Simulation summary

- methylated amorphous SiO2 with 2.8 Si-CH3/nm² and 1.4 OH/nm² (model of SiOCH), reaction Ru(chd)(CO)3 → Ru(chd)(CO)2* + CO (Ru(chd)(CO)3 = tricarbonyl(1,3-cyclohexadiene)ruthenium) at a full inhibitor layer of (dimethylamino)trimethylsilane (bound by SiMe3(NMe2) + H* → SiC3H9* + C2H7N; 0.7 per nm²), surface cell area 1.45 nm²: optB88-vdW//r2SCAN+rVV10 (remark: not checked against measurements; one patch of a glass that a learned potential made; the slab may have a lower form) ETS − E(separated reactants) 0.81 eV, energy barrier with respect to the adsorbed state 1.64 eV, ΔETS, inhibited minus uninhibited surface, each at its best site 0.14 eV
- β-Si3N4(0001) with 6.0 × 10¹⁴ cm⁻² OH and 6.0 × 10¹⁴ cm⁻² NH, reaction O-[C3H9Si]* + Ru(EtCp)2 → O-Ru(EtCp)* + [C3H9Si]EtCp (Ru(EtCp)2 = bis(ethylcyclopentadienyl)ruthenium) at a full inhibitor layer of (dimethylamino)trimethylsilane (bound by SiMe3(NMe2) + H* → SiC3H9* + C2H7N; 2.0 per nm²), less one molecule per cell,, surface cell area 1.50 nm²: HSE06-D3(BJ)//r2SCAN+rVV10 (remark: not checked against measurements; from a constrained structure, not a true saddle; the slab has a lower form) ETS − E(separated reactants) 4.82 eV, energy barrier with respect to the adsorbed state 5.99 eV